DFT results

| formula | space group | functional | mean atomic volume [Å^3/atom] |
|---|---|---|---|
| LiUOsO₆ | R3, no. 146 | DFT (r2SCAN) | 12.4 |